According to r2SCAN+rVV10, one Ni atom on free-standing graphene with a divacancy rebuilt as three pentagons and three heptagons (at the transition state for passing through) (remark: the spin state depends on the k-mesh) has a Ni magnetic moment (Hirshfeld) of 0.22 μ_B and a total magnetization of 1 μ_B.